Simulation summary

* Ag7In6 in R-3m, #166, V_Ag^0 (6-fold site), 26-atom supercell: BEEF-vdW (remark: doubtful) density of states within about 0.4 eV of the Fermi energy 0.376 states/eV per atom
* Ti2PdSi2 in C2/m, #12, Pd_Ti^0 (site 1 of 2), 30-atom supercell: DFT (r2SCAN) density of states within about 0.4 eV of the Fermi energy 0.534 states/eV per atom
* Ti4InBiN2 in P-6m2, #187, V_N^0, 32-atom supercell: HISS density of states within about 0.4 eV of the Fermi energy 0.494 states/eV per atom
* LaFe2 in Fd-3m, #227, V_La^0, 24-atom supercell: hybrid DFT (HSE06) density of states within about 0.4 eV of the Fermi energy 0.591 states/eV per atom, spin polarization around the Fermi energy -47.91 %, maximum spin magnetic moment on a single atom 2.893 μ_B
* Fe3CoN4 in P-43m, #215: DFT (r2SCAN) density of states within about 0.4 eV of the Fermi energy 0.534 states/eV per atom, alloy formation enthalpy from the F-43m parent compounds CoN and FeN -19.31 meV atom⁻¹
* MgLa2Al in P4/mmm, #123, La_Al^0, 32-atom supercell: DFT (PBEsol) density of states within about 0.4 eV of the Fermi energy 0.906 states/eV per atom
* SrPd2As2P2 in Immm, #71: r²SCAN+SOC density of states within about 0.4 eV of the Fermi energy 0.259 states/eV per atom
* Sc5GeS5 in C2/m: DFT (LDA) density of states within about 0.4 eV of the Fermi energy 0.227 states/eV per atom
* Ti2Nb4Ni9 in Cm: hybrid DFT (HSE06) density of states within about 0.4 eV of the Fermi energy 0.627 states/eV per atom
* GeSi6C in R3m, #160, P_Ge, site fraction 1/4: DFT (LDA) density of states within about 0.4 eV of the Fermi energy 0.130 states/eV per atom
* W2Ru5Ir in I4/mmm, #139: AM05 density of states within about 0.4 eV of the Fermi energy 0.786 states/eV per atom
* BaSrCoWO6 in F-43m, neutral Ba vacancy, 40-atom cell: DFT (LDA) (remark: not the ground state) density of states within about 0.4 eV of the Fermi energy 0.387 states/eV per atom, spin polarization around the Fermi energy -75.80 %, total magnetic moment per cell 13.97 μ_B, maximum spin magnetic moment on a single atom 2.712 μ_B
* Ta5Nb3Mn4In4 in I4mm, #107: GAM density of states within about 0.4 eV of the Fermi energy 0.810 states/eV per atom
* Sc2TiMnSi2 in P-4m2, #115: DFT (PBEsol) density of states within about 0.4 eV of the Fermi energy 0.841 states/eV per atom, spin polarization around the Fermi energy -4.41 %, maximum spin magnetic moment on a single atom 1.359 μ_B
* fluorite-type PtSn2 in Fm-3m, #225, Pd_Sn, site fraction 1/16: DFT (LDA) density of states within about 0.4 eV of the Fermi energy 0.384 states/eV per atom
* A15 Mo3Ge, Pd_Ge, site fraction 1/8: MS-PBEl density of states within about 0.4 eV of the Fermi energy 0.493 states/eV per atom